Computed values

| formula | symmetry | theory | net moment [μB per atom] |
|---|---|---|---|
| MgSiO3 post-perovskite | Cmcm | r²SCAN | 0.00 |
| rock-salt NbC | Fm-3m | r²SCAN | 0.00 |
| FeZn₃ | Pmmn | r²SCAN | 0.00 |
| MgGa2O4 | P213 | r²SCAN | 0.00 |
| Gd₂CuMnO₆ | P2₁/m | r2SCAN+U | 0.00 |
| Ba₅Pd₄Cu₄ | Pmma | r2SCAN+rVV10 | 0.00 |
| O-form P₂O₅ | - | HSE06 | 0.00 |
| Y₂Fe₁₅Ga₂ | R-3m | r²SCAN | 1.97 |
| Tl2NiMnO6 | P21/c | r2SCANh | 0.50 |
| W5NiIr4 | P4/m | r²SCAN | 0.00 |
| W₂OsC | R-3m | PBEsol | 0.00 |
| ScFe₃Co₄ | Im-3m | r²SCAN | 1.85 |